Computed values

Be (P63/mmc) by DFT-r2SCAN → density of states within about 0.2 eV of the Fermi level 0.064 states/eV per atom
Ga2Al2N3P (P3m1) by SCAN → density of states within about 0.2 eV of the Fermi level 0.047 states/eV per atom
rock-salt ZrC by DFT-PBEsol → density of states within about 0.2 eV of the Fermi level 0.156 states/eV per atom, mean Fermi velocity 5.546 10⁵ m/s
Cu4 La1 Ni1 (Cmmm), -3% (001) biaxial strain by DFT-PBEsol → density of states within about 0.2 eV of the Fermi level 0.536 states/eV per atom, energy relative to the unstrained cell 19.00 meV/atom, mean in-plane stress, positive in tension -7.123 GPa
S2 Te2 W1 Zr1 (P-6m2) by DFT-PBE → density of states within about 0.2 eV of the Fermi level 0.515 states/eV per atom
N3 Nb2 V1 (Immm), under 1.5 GPa pressure by BLYP → density of states within about 0.2 eV of the Fermi level 0.594 states/eV per atom, spin polarisation near the Fermi level 37.21 %, largest spin moment on one atom 1.587 μB
ScGa3 (Pm-3m), on the lattice of LuGa3 by SCAN → density of states within about 0.2 eV of the Fermi level 0.411 states/eV per atom, mean Fermi velocity 6.894 10⁵ m/s
B2 TiRu (Pm-3m), under 4.5 GPa pressure by DFT-r2SCAN → density of states within about 0.2 eV of the Fermi level 0.237 states/eV per atom, mean Fermi velocity 6.840 10⁵ m/s, Drude plasma energy (mean over directions) 4.800 eV, resistivity times mean free path, ρλ (mean over directions) 16.20 10⁻¹⁶ Ω m²
Sn2SSe2Te (P3m1) by r²SCAN+rVV10 → density of states within about 0.2 eV of the Fermi level 0.440 states/eV per atom
cubic SrRuO3 by DFT-PBE → density of states within about 0.2 eV of the Fermi level 0.466 states/eV per atom, spin polarisation near the Fermi level -1.09 %, largest spin moment on one atom 1.238 μB; vs measured: SrRuO3 (perovskite, Pnma): ordered moment = 1.4 μB (for Ru, neutron diffraction)
TiCoNi2Al2 (Amm2), +1.6% uniaxial strain along [010], other dimensions held by DFT-r2SCAN → density of states within about 0.2 eV of the Fermi level 0.626 states/eV per atom, energy relative to the unstrained cell 2.834 meV/atom, uniaxial stress, positive in tension 4.825 GPa
Co1 Ge4 Ni1 (R-3m) by DFT-PBE → density of states within about 0.2 eV of the Fermi level 0.323 states/eV per atom
O4 Ti1 V1 (Cmmm), uniaxially strained by +3% along [001] by DFT-PBE → density of states within about 0.2 eV of the Fermi level 0.628 states/eV per atom, spin polarisation near the Fermi level 99.98 %, largest spin moment on one atom 0.971 μB, energy relative to the unstrained cell 9.916 meV/atom, uniaxial stress, positive in tension 8.293 GPa
Re1 Te2, nanosheet by DFT-r2SCAN → density of states within about 0.2 eV of the Fermi level 0.581 states/eV per atom
Co2 Ga5 Ru3 (R-3m), -1.5% (0001) biaxial strain by DFT (LDA) (remark: doubtful) → density of states within about 0.2 eV of the Fermi level 0.549 states/eV per atom
perovskite-type ErRh3C by DFT-PBEsol (remark: doubtful: the run may have ended in a false, metastable or unconverged electronic or spin state) → density of states within about 0.2 eV of the Fermi level 3.875 states/eV per atom, spin polarisation near the Fermi level -91.37 %, largest spin moment on one atom 2.617 μB
As1 Ga1 P2 Sb2 (P3m1), same cell size and shape as In2GaP2As by DFT-PBE → density of states within about 0.2 eV of the Fermi level 0.473 states/eV per atom
rock-salt ZrN (Fm-3m), +2.4% biaxial strain in the (001) plane, other dimensions held by PBEsol+SOC → density of states within about 0.2 eV of the Fermi level 0.353 states/eV per atom, mean Fermi velocity 9.581 10⁵ m/s
Al2 Ga2 Sr1 (Imm2) by PBEsol+D3(BJ) → density of states within about 0.2 eV of the Fermi level 0.231 states/eV per atom
Si4 Ta1 W1 (C2/m), +2.4% (010) biaxial strain by DFT-PBE → density of states within about 0.2 eV of the Fermi level 0.272 states/eV per atom, energy relative to the unstrained cell 18.04 meV/atom, mean in-plane stress, positive in tension 8.063 GPa
rock-salt ScS (Fm-3m) by DFT-PBE → density of states within about 0.2 eV of the Fermi level 0.542 states/eV per atom, mean Fermi velocity 7.145 10⁵ m/s, shear modulus (Hill average) 54.67 GPa, Young's modulus (Hill average) 138.8 GPa, elastic constant C11 240.1 GPa, elastic constant C12 30.42 GPa
Ge1 Hf1 Rh1 (P-62m), uniaxially strained by +2% along [0001] by revTPSS → density of states within about 0.2 eV of the Fermi level 0.588 states/eV per atom
La2MnCoSi2 (P-4m2), +3.6% uniaxial strain along [110] by DFT-PBEsol → density of states within about 0.2 eV of the Fermi level 0.879 states/eV per atom, energy relative to the unstrained cell 13.63 meV/atom
alpha-NiS (P63/mmc) by rSCAN → density of states within about 0.2 eV of the Fermi level 0.655 states/eV per atom, mean Fermi velocity 3.329 10⁵ m/s
Cu by DFT-PBE → density of states within about 0.2 eV of the Fermi level 0.305 states/eV per atom, mean Fermi velocity 10.87 10⁵ m/s, shear modulus (Hill average) 50.78 GPa, Young's modulus (Hill average) 136.1 GPa, elastic constant C11 176.7 GPa, elastic constant C12 124.3 GPa; vs measured: shear modulus = 48.3 GPa (fcc), Young's modulus = 125 GPa (fcc), C11 = 170 GPa (fcc, single crystal, 298 K), C12 = 121.4 GPa (A1, single crystal, 298 K, adiabatic)
As4 K1 Rb1 Re4 (C2/m), +1.5% (010) biaxial strain by DFT (LDA) → density of states within about 0.2 eV of the Fermi level 0.537 states/eV per atom
half-Heusler MgAuSn (F-43m) by DFT-PBE → density of states within about 0.2 eV of the Fermi level 0.350 states/eV per atom, mean Fermi velocity 9.777 10⁵ m/s, Drude plasma energy (mean over directions) 6.364 eV, resistivity times mean free path, ρλ (mean over directions) 12.65 10⁻¹⁶ Ω m²
C2 Nb1 Ta1 (P4/mmm) by DFT-r2SCAN → density of states within about 0.2 eV of the Fermi level 0.331 states/eV per atom, mean Fermi velocity 8.878 10⁵ m/s
TiHfCN (R3m) by DFT (LDA) → density of states within about 0.2 eV of the Fermi level 0.311 states/eV per atom, mean Fermi velocity 6.368 10⁵ m/s
Ge1 Ru4 Si3 (Pm) by DFT-PBE → density of states within about 0.2 eV of the Fermi level 0.674 states/eV per atom
Ru1 S4 Sn1 (Cmmm) by DFT-PBEsol → density of states within about 0.2 eV of the Fermi level 0.556 states/eV per atom
As3 Ca2 In3 (P4mm), uniaxially strained by +0.5% along [110] by DFT-r2SCAN → density of states within about 0.2 eV of the Fermi level 0.259 states/eV per atom